DFT results

formula	symmetry	case	theory	remark	result
gallium nitride	P6_3mc, #186	Y on Ga's site at the I2 stacking fault on (0001), charge 0	r2SCAN meta-GGA	-	Bader charge of Y at the site nearest the fault plane 1.98 e; nearest-neighbour distance of Y at the site closest to the fault plane 2.175 Å; Bader charge of Y far from the fault 2.00 e; Y nearest-neighbour distance far from the fault plane 2.178 Å; defect relaxation volume away from the fault, in the bulk-like region 11.5 Å3
cubic Y2O3	Ia-3	N on O's site next to a vacancy of O, charge -1	r2SCAN meta-GGA	leaves out electrons in basins with no nucleus	average net Bader charge of 2 yttrium atoms at a distance of 1.8 Å from the defect centre 2.01 e; QTAIM charge of a single O atom 2.8 Å away from the defect centre -1.48 e; average net Bader charge of 2 oxygen atoms at a distance of 2.9 Å from the defect centre -1.48 e; QTAIM charge of a single Y atom 3.0 Å away from the defect centre 1.86 e; QTAIM charge of a single Y atom 3.1 Å away from the defect centre 2.15 e; QTAIM charge of a single O atom 3.2 Å away from the defect centre -1.46 e
Rh	Fm-3m	Y on Rh's site at the intrinsic stacking fault on (111)	r2SCAN meta-GGA	-	Bader charge of Y at the site nearest the fault plane 1.58 e; nearest-neighbour distance of Y at the site closest to the fault plane 2.752 Å; Bader charge of Y far from the fault 1.58 e; Y nearest-neighbour distance far from the fault plane 2.745 Å; defect relaxation volume away from the fault, in the bulk-like region 9.4 Å3